Calculated properties

- thermal ALD cycle Ir(CH₂CHCH₂)₃ / purge / O₃ / purge for Ir on Ir(100), doses: 10 Pa for 2 s then 100 Pa for 10 s, with 5 s purges: a mean-field microkinetic model on rev-vdW-DF2 (worse than guessing on published processes) (remark: this model missed its lab check; the model has no sink for the precursor's carbon, so any that stays limits growth; etching; that may be false, as this functional puts deposition too far uphill; the outcome rests on a by-product's vapour pressure, which is very unsure; etching may be this functional's error) net GPC (Ir, 400 °C) -5.5 atoms/nm²